Calculated properties

Compound  Symmetry  Theory  Result
CuNi2Ge4O12  P-1  r2SCAN+U shifted to the HSE06 gap  calculated onset–gap separation (E_onset − E_gap) 0.04 eV; direct-transition absorption onset at α = 10 × 10⁴ cm⁻¹ 1.21 eV; direct contribution to the absorption coefficient at 589 nm 9.6 per μm; ideal solar cell efficiency η (thickness L = 0.5 μm, direct absorption) 31.5 %
Ba2Zn4GaSn3  P-4m2  r2SCAN  bulk resistivity times mean free path along the axis where the product is largest 65.3 ×10⁻¹⁶ Ω m²